Simulation summary

| Formula | Symmetry | Functional | Result |
|---|---|---|---|
| monoclinic Ga₂Ni₈Sb | #12 | r²SCAN | minimum nickel–gallium bond distance d_min 2.41 angstrom; minimum nickel–antimony bond distance d_min 2.51 angstrom |
| rhombohedral In₃ZnRh₃ | #166 | r²SCAN | minimum rhodium–indium bond distance d_min 2.70 angstrom; minimum rhodium–zinc bond distance d_min 2.70 angstrom |
| orthorhombic Co₂LaSi | #63 | r²SCAN | minimum cobalt–silicon bond distance d_min 2.29 angstrom; shortest Co–Co bond length 2.30 angstrom; minimum lanthanum–cobalt bond distance d_min 3.08 angstrom |
| orthorhombic Fe₂Sc₆Ge | #71 | r²SCAN | shortest Fe–Fe bond length 2.14 angstrom; minimum scandium–iron bond distance d_min 2.60 angstrom; minimum scandium–germanium bond distance d_min 2.86 angstrom |
| tetragonal AgMg₆Sc | #123 | r²SCAN | minimum magnesium–silver bond distance d_min 2.94 angstrom; shortest Mg–Mg bond length 2.94 angstrom; minimum scandium–magnesium bond distance d_min 3.14 angstrom |
| orthorhombic Ag₂GeSiS₄ | #31 | r²SCAN | minimum silicon–sulfur bond distance d_min 2.11 angstrom; minimum germanium–sulfur bond distance d_min 2.40 angstrom; minimum silver–sulfur bond distance d_min 2.53 angstrom |
| monoclinic SrSb₂S₄ | #9 | r²SCAN+rVV10 | minimum antimony–sulfur bond distance d_min 2.46 angstrom; minimum strontium–sulfur bond distance d_min 2.99 angstrom |
| monoclinic Ga₂MgBr₄ | #12 | r²SCAN+rVV10 | minimum magnesium–bromine bond distance d_min 2.65 angstrom; minimum gallium–bromine bond distance d_min 2.80 angstrom |
| Ba5Ca4 | I4/mmm | r²SCAN | shortest Ca–Ca bond length 4.00 angstrom; shortest Ba–Ba bond length 4.18 angstrom |
| La2Ni4AgP3 | P-4m2 | r²SCAN | minimum nickel–phosphorus bond distance d_min 2.26 angstrom; minimum nickel–silver bond distance d_min 2.44 angstrom; minimum lanthanum–nickel bond distance d_min 3.07 angstrom |
| Tl3PaSn2S6 | C2/m | r²SCAN+rVV10 | minimum protactinium–sulfur bond distance d_min 2.65 angstrom; minimum tin–sulfur bond distance d_min 2.85 angstrom; minimum thallium–sulfur bond distance d_min 3.15 angstrom |
| tetragonal BiTl₉Te₆ | #87 | r²SCAN+rVV10 | minimum bismuth–tellurium bond distance d_min 3.17 angstrom; minimum thallium–tellurium bond distance d_min 3.18 angstrom |
| monoclinic aluminum telluride | #9 | r²SCAN+rVV10 | minimum aluminum–tellurium bond distance d_min 2.55 angstrom |
| monoclinic Pt₂Pd₃Fe₂ | #12 | r²SCAN | minimum iron–platinum bond distance d_min 2.60 angstrom; minimum iron–palladium bond distance d_min 2.62 angstrom |
| triclinic In₂Au₃Ag₄ | #2 | r²SCAN | minimum gold–indium bond distance d_min 2.88 angstrom; shortest Ag–Ag bond length 2.90 angstrom; minimum silver–gold bond distance d_min 2.91 angstrom |
| V3Ni2N | P4132 | r²SCAN | minimum vanadium–nitrogen bond distance d_min 1.99 angstrom; shortest Ni–Ni bond length 2.36 angstrom |
| rhombohedral Al₃ZnPd₄ | #166 | r²SCAN | minimum palladium–aluminum bond distance d_min 2.61 angstrom; minimum palladium–zinc bond distance d_min 2.65 angstrom |
| orthorhombic NpGaRb₂S₅ | #36 | r²SCAN+rVV10 | minimum gallium–sulfur bond distance d_min 2.13 angstrom; minimum neptunium–sulfur bond distance d_min 2.42 angstrom; minimum rubidium–sulfur bond distance d_min 3.20 angstrom |
| AgIn2F7 | R-3m | r²SCAN | minimum indium–fluorine bond distance d_min 2.05 angstrom; minimum silver–fluorine bond distance d_min 2.50 angstrom |
| YRh2Si2 | P4/nmm | r²SCAN | minimum rhodium–silicon bond distance d_min 2.37 angstrom; minimum yttrium–rhodium bond distance d_min 3.11 angstrom |
| monoclinic La₂LiAsO₆ | #12 | r²SCAN | minimum arsenic–oxygen bond distance d_min 1.83 angstrom; minimum lithium–oxygen bond distance d_min 2.05 angstrom; minimum lanthanum–oxygen bond distance d_min 2.44 angstrom |
| monoclinic AlPd₂Ca₂ | #15 | r²SCAN | minimum palladium–aluminum bond distance d_min 2.51 angstrom; minimum calcium–palladium bond distance d_min 3.07 angstrom |
| rhombohedral La₄N₂Br | #166 | r²SCAN+rVV10 | minimum lanthanum–nitrogen bond distance d_min 2.53 angstrom; minimum lanthanum–bromine bond distance d_min 3.23 angstrom |
| orthorhombic UPbAgS₄ | #74 | r²SCAN+rVV10 | minimum uranium–sulfur bond distance d_min 2.56 angstrom; minimum silver–sulfur bond distance d_min 2.64 angstrom; minimum lead–sulfur bond distance d_min 2.80 angstrom |
| Pm7RhBr12 | R-3 | r²SCAN+rVV10 | minimum promethium–rhodium bond distance d_min 2.74 angstrom; minimum promethium–bromine bond distance d_min 2.93 angstrom |
| triclinic C₁₂H₁₅Cl₂NO₄ | #2 | r²SCAN+rVV10 | minimum hydrogen–nitrogen bond distance d_min 1.04 angstrom; minimum carbon–hydrogen bond distance d_min 1.08 angstrom; minimum carbon–oxygen bond distance d_min 1.25 angstrom; shortest C–C bond length 1.38 angstrom; minimum carbon–chlorine bond distance d_min 1.74 angstrom |
| trigonal ScSrNaCl₆ | #163 | r²SCAN+rVV10 | minimum scandium–chlorine bond distance d_min 2.49 angstrom; minimum sodium–chlorine bond distance d_min 2.83 angstrom; minimum strontium–chlorine bond distance d_min 2.88 angstrom |
| rhombohedral ScLi₂CsI₆ | #148 | r²SCAN+rVV10 | minimum scandium–iodine bond distance d_min 2.89 angstrom; minimum lithium–iodine bond distance d_min 2.95 angstrom; minimum cesium–iodine bond distance d_min 3.81 angstrom |
| tetragonal VCoSe₂ | #115 | r²SCAN+rVV10 | minimum cobalt–selenium bond distance d_min 2.42 angstrom; minimum vanadium–selenium bond distance d_min 2.42 angstrom |
| monoclinic Zn₃Nb₂Ti₄C₃ | #15 | r²SCAN | minimum titanium–carbon bond distance d_min 2.09 angstrom; minimum niobium–carbon bond distance d_min 2.18 angstrom; shortest Zn–Zn bond length 2.73 angstrom |
| tetragonal Cu₂PdLa₅ | #140 | r²SCAN | shortest Cu–Cu bond length 2.44 angstrom; minimum lanthanum–copper bond distance d_min 2.96 angstrom; minimum lanthanum–palladium bond distance d_min 3.19 angstrom |
| hexagonal MnCo₃O₈ | #186 | r²SCAN+U | minimum cobalt–oxygen bond distance d_min 1.84 angstrom; minimum manganese–oxygen bond distance d_min 1.89 angstrom |